{"formula": "a free-standing (001) film of 6 cation layers cut from tetragonal (P42/nmc) Hf0.5Zr0.5O2", "case": "indexed on a 3.6 × 3.6 × 5.2 Å cell, Hf and Zr in alternate planes, with 1 × (O replaced by 2 F) on each face per 26 Å² cell", "xc": "r2SCAN+rVV10", "remark": "not checked against measurements; the film left that phase as it relaxed, and what it became depends on the search", "layer-resolved ECoN averaged over both slab faces, cation layer 1 from the surface": 6.1, "layer-resolved ECoN averaged over both slab faces, cation layer 2 from the surface": 6.6, "layer-resolved ECoN averaged over both slab faces, cation layer 3 from the surface": 6.6}
{"formula": "substrate-free HfO2 film 6 cation layers thick, cut parallel to the (110) plane of the tetragonal P42/nmc crystal", "case": "indexed with a = 3.6 Å, b = 3.6 Å, c = 5.2 Å, 1 × (O → 2 F) per 26 Å² surface cell on each side", "xc": "r2SCAN+rVV10", "remark": "not checked against measurements; it may have no barrier to the lower form; only metastable", "ECoN in cation layer 1 (numbered from the side with the higher vacuum level)": 6.1, "ECoN in cation layer 2 (numbered from the side with the higher vacuum level)": 7.0, "ECoN in cation layer 3 (numbered from the side with the higher vacuum level)": 6.6, "ECoN in cation layer 4 (numbered from the side with the higher vacuum level)": 6.7, "ECoN in cation layer 5 (numbered from the side with the higher vacuum level)": 7.0, "ECoN in cation layer 6 (numbered from the side with the higher vacuum level)": 6.2}